First-principles data

Q: What does DFT (r2SCAN) give for HgHF3 [P21/c]?
A: The Bader partial charge averaged over Hg sites is 1.39 e, the Bader partial charge averaged over H sites is 0.74 e and the Bader partial charge averaged over F sites is -0.71 e.

Task: estimate the DFT (r2SCAN) result for VRu3Ir [P21/m].
Answer: 3d orbital population per V atom (occupied states) 3.8, barycentre of the filled part of the V 3d band referenced to the Fermi energy -1.95 eV, 4d orbital population per Ru atom (occupied states) 7.2, barycentre of the filled part of the Ru 4d band referenced to the Fermi energy -3.10 eV, 5d orbital population per Ir atom (occupied states) 7.8 and barycentre of the filled part of the Ir 5d band referenced to the Fermi energy -3.82 eV